Simulation summary

Compound, Symmetry, Case, Theory, Remark, ω_max(Γ) [cm^-1]
monoclinic YNa2SbTe4, P2/m, -, MACE-MPA-0 (machine-learned potential), without LO-TO splitting, 172
cubic ZnIr7, Fm-3m, -, PET-MAD-S 1.6 (machine-learned potential), without LO-TO splitting, 214
MgSc2Ni, P4/mmm, -, GGA-PBEsol, without LO-TO splitting, 241
trigonal Bi3ScSb2S9, P3m1, -, MACE-MPA-0+D3(BJ) (machine-learned potential), without LO-TO splitting, 329
La4PtO8, Cmmm, -, GGA-PBEsol, without LO-TO splitting, 677
orthorhombic SnAg3Te4, Pmn21, -, SevenNet-l3i5 (machine-learned potential), without LO-TO splitting, 179
trigonal ZnCd2S2Se, P3m1, at a pressure of 6 GPa, PET-MAD-S 1.6 (machine-learned potential), without LO-TO splitting, 341
GaAlPSb, P3m1, +3.38% shear strain between [0001] and [11-20], r²SCAN, without LO-TO splitting, 423